Simulation summary

[optB88-vdW] WNbSe4 (Cm), sheet, 1L (remark: doubtful: it includes the strain energy of another functional's geometry): heat of formation = -0.6 eV atom⁻¹